compound & space group & case & theory & remark & E$_{form}$ [eV per atom] \\
\hline
monoclinic Mo$_{4}$Se$_{2}$STe$_{5}$ & Cm & - & DFT-LDA & doubtful: it includes the strain energy of another functional's geometry & -0.47 \\
tetragonal Ru$_{5}$Ni$_{2}$Al$_{7}$ & P4/mmm & - & PET-OMat-S (machine-learned potential) & - & -0.66 \\
orthorhombic HfCoSi$_{3}$ & Cmmm & - & r²SCAN+rVV10 & - & -0.57 \\
SnGe & Cm & - & hybrid DFT (HSE06) & doubtful: it includes the strain energy of another functional's geometry & 0.07 \\
orthorhombic AgCu$_{2}$Al & Pmmn & - & GAM & doubtful: it includes the strain energy of another functional's geometry & 0.00 \\
tetragonal Pt$_{12}$Al$_{3}$Ga & P-42m & - & MACE-MPA-0 (machine-learned potential) & - & -0.64 \\
tetragonal Zr$_{3}$Fe & P4/mmm & - & DFT (PBEsol) & - & -0.09 \\
monoclinic Sr$_{3}$Cu$_{2}$Ga$_{7}$ & C2/m & - & PET-OMAD-S (machine-learned potential) & - & -0.39 \\
hexagonal Mg$_{3}$Y$_{3}$IrPt$_{2}$ & P-62m & - & SG4 & doubtful: it includes the strain energy of another functional's geometry & -0.77 \\
tetragonal HfPtNiZn & I-4m2 & - & DFT (PBEsol) & - & -0.66 \\
Ga4SiGeTe2 & I-4 & - & vdW-DF-C09 & - & -0.14 \\
orthorhombic CaBi$_{2}$O$_{4}$ & Fdd2 & - & DFT-LDA & - & -1.73 \\
monoclinic WReS$_{3}$Se & Cm & two-dimensional (2D) nanosheet, 1L & DFT (r2SCAN) & doubtful: it includes the strain energy of another functional's geometry & -0.55 \\
triclinic Cd$_{6}$ZnHgS$_{6}$Te$_{2}$ & P1 & - & DFT (PBEsol) & - & -0.48 \\
tetragonal La$_{2}$RhNiB$_{2}$N$_{2}$ & P-4m2 & - & hybrid DFT (HSE06) & - & -1.12 \\
tetragonal La$_{8}$IrPt$_{5}$ & I-4 & - & PET-OMAD-S (machine-learned potential) & - & -1.02 \\
ZrIr2Si & Cmcm & - & DFT (PBEsol) & - & -0.96 \\
PbZnO2 & P4mm & - & rev-vdW-DF2 & - & -1.20 \\
Hf3Ti4CN6 & R3m & - & TM & doubtful: it includes the strain energy of another functional's geometry & -1.73 \\
hexagonal Au$_{2}$SnBi & P-6m2 & - & PET-OMAD-S (machine-learned potential) & - & -0.12 \\
orthorhombic Ir$_{2}$Pd$_{2}$CoNi$_{3}$Si$_{4}$ & Fmm2 & - & DFT (r2SCAN) & - & -0.55 \\
trigonal Bi$_{3}$SbSi$_{6}$S$_{18}$ & P3 & - & PET-MAD-S 1.6 (machine-learned potential) & - & -0.55 \\
monoclinic CdHg$_{3}$Zn$_{6}$S$_{10}$ & Pm & - & SevenNet-l3i5 (machine-learned potential) & - & -0.56 \\
orthorhombic Al$_{5}$N$_{4}$P & Imm2 & - & DFT (PBEsol) & - & -1.17 \\
InGa4AlAs5N & P3 & - & DFT (PBEsol) & - & -0.28 \\
Nb4Mo8Ir3Rh & Cm & - & DFT (r2SCAN) & - & -0.21 \\
tetragonal MgSc$_{2}$Co & P4/mmm & - & hybrid DFT (HSE06) & doubtful: it includes the strain energy of another functional's geometry & -0.31 \\
HfPtPdCu & I-4m2 & - & DFT (PBEsol) & - & -0.77 \\
Zr8PdPt7Sn2Ge2Si4 & Cm & - & hybrid DFT (HSE06) & - & -1.17 \\
monoclinic Sr$_{2}$PbB$_{3}$P$_{3}$O$_{15}$ & C2 & - & optB86b-vdW & doubtful: it includes the strain energy of another functional's geometry & -2.68 \\
rhombohedral SiSbSe$_{3}$ & R-3 & - & r²SCAN+D3(BJ)-ATM+SOC & - & -0.37 \\
MgMoN2 & P63/mmc & - & DFT (PBEsol) & - & -1.04 \\